First-principles data

Within HSEsol, YNb2Al4 (I4/mmm) is found to have an elastic stiffness c33 of 250.3 GPa, an elastic stiffness c44 of 89.14 GPa, a Poisson's ratio (Voigt–Reuss–Hill average) of 0.211, a longitudinal wave velocity of the polycrystalline aggregate of 7.033 km/s, a speed of sound (shear waves, polycrystal) of 4.254 km/s and a Debye temperature ΘD from the average sound velocity of 532.8 K. Within HISS, Sr2WTiO6 (C2/m) (-0.8% uniaxial strain along [100]) is found to have a mean atomic volume of 12.0 Å³/atom.